crystal; case; method; remark; result
palladium–xenon neutral-atom pair in isolation; lowest electronic state found; scalar-relativistic r2SCAN; -; highest occupied molecular orbital (HOMO) energy at r = 2.4 Å -4.58 eV
chromium–barium neutral-atom pair in isolation; lowest electronic state found, classical scattering by the repulsive part of the potential, by centre-of-mass energy; scalar-relativistic MP2; "not checked against measurements; less sure, as one determinant describes the pair poorly; far from CCSD(T), as second order isn't enough"; "σ_m at 100 eV 4.42 Å²; σ_m at 300 eV 2.78 Å²; σ_m at 1000 eV 1.50 Å²; σ_m at 3000 eV 0.785 Å²"
interstitial H in amorphous In-Ga-Zn oxide (In:Ga:Zn = 2:2:1); 168-atom sample no. 5, Fermi level at the conduction band minimum, against ½H2; HISS; "a learned potential made the glass; not checked against measurements; the trap may ionise in a larger cell; includes a lasting rearrangement of the glass"; lowest formation energy over all sites for a hydroxyl next to two trapped electrons at charge -1 0.33 eV
bixbyite Sc2O3; phosphorus at an interstitial site, in the growth that favours it most, with chemical potentials relative to the elements of 0 eV for P; r2SCAN with HSE06 band edges; "a lower state may be missing; not checked against measurements"; "E_form at the VBM (q = +2) -0.98 eV; E_form at the VBM (q = +1) 1.76 eV; E_form at the VBM (q = 0) 6.12 eV; E_form at the VBM (q = -1) 9.37 eV; E_form at the VBM (q = -2) 14.42 eV"